Computed values

## 180° wall between polar domains on the (10-10) plane of wurtzite Al<sub>0.250</sub>In<sub>0.750</sub>N, zigzag inversion domain wall IDB*, one random distribution of the alloying elements, 216 sites in the model
r2SCAN+rVV10 results
average bond length of In in the domain interior: 2.150 Å
average bond length of Al in the domain interior: 1.925 Å
avg. In bond length, DW region: 2.146 Å
avg. Al bond length, DW region: 1.917 Å

## (In, Ta) co-doped anatase TiO<sub>2</sub> (4 In_Ti + 4 Ta_Ti in 8 f.u.), lowest-energy configuration found, relaxed to zero stress, space group P2/c
r2SCAN+rVV10 results
remark: not checked against measurements
average bond length d<sub>av</sub> of In: 2.145 Å
effective co-ordination number of indium: 6
average bond length d<sub>av</sub> of Ta: 1.981 Å
effective co-ordination number of tantalum: 5.8

## 180° wall between polar domains on the (21-30) plane of wurtzite InN, IDB* model, kink interval 2½ cells, step mechanism: kink motion, biaxial strain (in the plane perpendicular to the polarization axis): -4%
r2SCAN+rVV10 results
remark: one structure has almost no gap
average bond length of In in the domain interior: 2.124 Å
avg. In bond length, DW region: 2.115 Å
avg. In bond length, DW migration TS: 2.111 Å

## (In, Cl) co-doped anatase TiO<sub>2</sub> (1 In_Ti + 1 Cl_O in 8 f.u.), energetically preferred among sampled configurations, mechanically free, P1 structure
r2SCAN+rVV10 results
remark: not checked against measurements; functionals give different forms of the anatase cell
average bond length d<sub>av</sub> of In: 2.084 Å
effective co-ordination number of indium: 4.3
average bond length d<sub>av</sub> of Ti: 1.906 Å
effective co-ordination number of titanium: 4.9

## (In, Sb) co-doped anatase TiO<sub>2</sub> (2 In_Ti + 2 Sb_Ti in 8 f.u.), energetically preferred among sampled configurations, mechanically free, P2221 structure
r2SCAN+rVV10 results
remark: not checked against measurements
average bond length d<sub>av</sub> of In: 2.129 Å
effective co-ordination number of indium: 6
average bond length d<sub>av</sub> of Ti: 1.951 Å
effective co-ordination number of titanium: 5.8
average bond length d<sub>av</sub> of Sb: 1.983 Å
effective co-ordination number of antimony: 6